Crystal	Space group	Theory	Energy relative to the composition-weighted average of Cu2SiSe3 and Cu2GeSe3 in their Cmc21 forms [meV/atom]
Cu4SiGeSe6	Cm	r2SCAN	-0.227